Computed values

rev-vdW-DF2 run on Si₅C₄Ge (Cm, monoclinic) finished: average DOS within approximately ±0.4 eV of the Fermi level = 0.094 states/eV per atom